Computed values

r²SCAN gives Pb5ZrV4O15 (Pmm2) a maximum site-projected spin moment of 1.010 Bohr magnetons.
PBE+U predicts that Gd4CoIn (F-43m) has a maximum site-projected spin moment of 7.040 Bohr magnetons.
PBE+U predicts that CaGd2HgO5 (I4/mcm) has a maximum site-projected spin moment of 6.840 Bohr magnetons.
r²SCAN gives a nanosheet of CuCl2 (+1.5% uniaxial strain in its plane, at right angles to a shortest lattice vector) a maximum site-projected spin moment of 0.544 Bohr magnetons.